{"compound": "amorphous-phase As₂Se₃", "system": "reaction As-Se + H2 → As-H + H-Se of one molecule with one As-Se bond, at one 2.52 Å As–Se bond picked for a low product, with the attacked As bonded to 3 Se, and the leaving Se to 2 As at 87° to the bond, with the molecule next to it before reaction", "method": "r²SCAN+rVV10", "remark": "a learned potential made the glass", "Bader charge of the attacked As [e]": 0.54, "Bader charge of the leaving Se [e]": -0.42, "Bader charge of the molecule's attacking H [e]": -0.04, "Bader charge of the transferred H [e]": 0.01}